Task: estimate the PBEsol result for Be3ZnCd2S4Se2 in P1.
Answer: orientationally averaged effective hole mass (harmonic average) 0.409 mₑ, G<sub>Hill</sub> 34.44 GPa, isotropic Young's modulus in the Voigt–Reuss–Hill (VRH) scheme 89.70 GPa, maximum zone-centre phonon frequency ω<sub>max</sub> of the modelled cell 565.3 1/cm, formation energy referenced to the Cmc21 phases of Be<sub>2</sub>CdS<sub>2</sub>Se and Zn<sub>2</sub>CdS<sub>2</sub>Se 5.812 meV atom⁻¹ and ν<sub>VRH</sub> 0.302

Q: What does PBEsol+D3(BJ) give for Al<sub>8</sub>As<sub>5</sub>Sb<sub>3</sub> in No. 160?
A: The orientationally averaged effective hole mass (harmonic average) is 0.266 mₑ.